First-principles data

Within r2SCAN, MgAgAs-type ErPtSb is found to have a nearest-neighbour bond length d(Er–Pt) of 2.83 Å and a nearest-neighbour bond length d(Pt–Sb) of 2.83 Å.
Ba2Eu2BiAsO in I4mm was studied in r2SCAN+rVV10, where its net magnetization equals 2.00 μ_B/atom.
monoclinic Pu2Br2F3 in C2/m was studied in r2SCAN, where its ΔE to next VB (same spin) equals 0.00 eV.
Within r2SCAN+rVV10, orthorhombic Rb2Pt3NpS6 in Fmmm is found to have a nearest-neighbour bond length d(Pt–S) of 2.35 Å, a nearest-neighbour bond length d(Np–S) of 2.72 Å and a nearest-neighbour bond length d(Rb–S) of 3.23 Å.